Simulation summary

crystal  symmetry  case  theory  remark  result
N_O in amorphous In-Ga-Zn-O (In:Ga:Zn = 3:1:1)  -  at an O site originally bonded to Zn at 1.91 Å, In at 2.02 Å, In at 2.03 Å  DFT-HSE06  a learned potential made the glass; not checked against measurements, and a related check on crystals missed; a single hole may be bound too weakly; one site in one model  effective Hubbard correlation energy U of the defect -0.17 eV
CsRh₂As₂  I4/mmm, No. 139  r2SCAN structure  PBEsol + Boltzmann transport with a constant mean free path  the same calculation in r2SCAN missed its lab check; so anisotropic that a polycrystal's value can lie far from the mean  Hall carrier density at 295 K from the absolute value of the average Hall coefficient 0.767 ×10²² cm⁻³; μH(295 K) per nm of mean free path 3.05 cm²/Vs
wz-GaN alloyed with As at an anion fraction of 8.33%  -  stress-free, Ga48N44As4 cell  r2SCAN+rVV10  -  effective coordination number of Ga 3.8; d_mean(Ga), bond length 1.967 angstrom; effective coordination number of N 4.0; d_mean(N), bond length 1.960 angstrom; effective coordination number of As 4.1; d_mean(As), bond length 2.311 angstrom
a-Ga-Zn-O (cation ratio Ga:Zn = 5:1)  -  O atom (bonded to 2 Ga and 1 Zn at 1.85 to 2.12 Å), defect-free, quenched sample 1  LAK on r2SCAN geometries  such values missed their lab check; a learned potential made the glass  C_Q (e²qQ/h) of ¹⁷O 5.43 MHz
the gas-phase reaction Zr(NEtMe)4 → Zr(NHMe)(NEtMe)3 + C2H4  -  -  transition-state theory on ωB97M(2)//PBE0-D3(BJ)  not checked against measurements  log10 of the high-pressure-limit rate constant in s⁻¹ at 200 °C -16.6; log10 of the high-pressure-limit rate constant in s⁻¹ at 300 °C -11.3; log10 of the high-pressure-limit rate constant in s⁻¹ at 400 °C -7.7
bis(1-dimethylamino-2-methyl-2-propoxo)nickel adsorbed on bare Cu(111)  -  coverage 0.67 per nm², intact  rev-vdW-DF2  partly dissociated, with a bond stretched by over 18%  minimum Ni-Cu distance between adsorbate Ni and surface Cu 2.42 angstrom
TiN  Fm3̄m, No. 225  ledge along [011] on the (100)-oriented surface, unreconstructed, one layer high, from the vicinal (3 -1 1) surface with terraces 4.5 Å wide, lowest-energy edge termination in PBEsol at midway chemical potentials, whose least coordinated atom is N with 3 neighbours, with 0.5 more N atoms per period than the crystal and its terraces would have  LDA on rescaled PBEsol geometries  the same calculation in r2SCAN+rVV10 missed its lab check  step-edge formation energy per repeat (Δμ at the centre of the window between the elemental limits) 1254 meV; step line energy at the midpoint of the chemical potential range bounded by the pure elements 424.2 meV/Å; titanium-rich step-edge formation energy per repeat (μ_Ti at its pure-element value) 2343 meV; nitrogen-rich step-edge formation energy per repeat (μ_N at its pure-element value) 165 meV
polar orthorhombic (Pca21) ZrO2 with Mg on 3.12% of the cation sites and compensating vacancies on 1.56% of the O sites  -  (001) film at +2% biaxial strain, one quasi-random Zr31MgO63 cell  DFT (LDA)  not checked against measurements  average clamped static dielectric constant 26.4; εzz^S (static, z along the film normal) 27.6; mean electronic dielectric constant 5.41; static dielectric tensor component ε11 at fixed strain, with 1 along the long axis a 22.3; clamped static relative permittivity along b 29.4; εc at fixed strain (static, polar axis) 27.6
TiSi₂  Fddd, No. 70  randomly distributed B_Si substitutional defects, 6.2 per 100 lattice sites, or 9% of the Si sites, atoms at rest, averaged over directions  r2SCAN + Kubo-Greenwood on PBEsol geometries  not checked against measurements  residual (zero-temperature) resistivity 19.0 μΩ cm; specific residual resistivity of the defects ρ0/c 3.1 μΩ cm per % of sites
strained Si₀.₅Ge₀.₅(001)-(2×1):H, lattice-matched in plane to Si (strain −2.0%)  -  reaction SiH4(g) + H* → SiH3* + H2(g) (exchange with a surface group; the molecule's Si atom gives one of its own H atoms to the leaving group, and takes the surface's) at a surface Si atom, 2.36 nm² cell  rev-vdW-DF2//r2SCAN+rVV10  not checked against measurements; one random arrangement of the alloy  Ea from the adsorbed state 2.28 eV; apparent activation energy (TS relative to the separated reactants) 2.08 eV; backward barrier from the adsorbed products 2.33 eV; overall kinetic barrier for reaction and desorption (largest cumulative climb between any state and a later one) 2.28 eV
amorphous InGaZnO₄ with a low mass density of 5.24 g cm⁻³  -  O atom (bonded to 1 In and 2 Ga; 2.71 Å from the defect) at an O vacancy (charge 0; the missing O was bonded to 1 In, 1 Ga and 1 Zn; nearest metals Zn at 1.6 Å, Ga at 1.8 Å, In at 2.5 Å, Zn at 2.6 Å and In at 3.1 Å)  HSE06 on r2SCAN geometries  such values missed their lab check; a learned potential made the glass  C_Q (e²qQ/h) of ¹⁷O 5.82 MHz
COH adsorbed on the Rh(111) surface  -  -  RPBE//rev-vdW-DF2  the same calculation in rev-vdW-DF2 missed its lab check  formation energy E_f with respect to gaseous CH₄, H₂O and H₂ 1.49 eV
SiOC(CH₃)(CHC(CH₃)(O))_ad → acac_ad + Si_ad on cobalt (0001)  -  acac: acetylacetonate  harmonic transition-state theory on r2SCAN+rVV10//rev-vdW-DF2  the same calculation in rev-vdW-DF2 missed its lab check on barriers  base-10 logarithm of the forward reaction rate constant in s⁻¹ at 200 °C 8.3; base-10 logarithm of the forward reaction rate constant in s⁻¹ at 300 °C 9.0; base-10 logarithm of the forward reaction rate constant in s⁻¹ at 400 °C 9.5; log10 of the reverse rate constant in s⁻¹ at 300 °C, per site at unit coverages 9.6
gaseous n-C5H12  -  name: pentane  r2SCAN-D4//ωB97X-D3(BJ)  -  adiabatic ionization energy 9.65 eV
self-trapped holes (a peroxide at charge +2) in amorphous In-Ga-Zn oxide (In:Ga:Zn = 5:1:6)  -  on atoms within a few Å of an O site at the top of the valence band, originally bonded to Ga at 1.88 Å, Zn at 2.00 Å, In at 2.15 Å, Zn at 2.17 Å  DFT-r2SCAN  a learned potential made the glass; not checked against measurements, and a related check on crystals missed; one site in one model; includes a lasting rearrangement of the glass; the holes would rather be in the valence band  Ec − ε(+2/0) 1.12 eV; ε(+2/0) − Ev -0.02 eV
TaCl₅ on alpha-cristobalite SiO₂(101) bearing 4.9 surface Si-CH₃ groups per nm²  -  coverage 0.61 per nm², intact  ωB97M-V//r2SCAN+rVV10  not checked against measurements  E_slab+ads − E_slab − E_ads,free -0.41 eV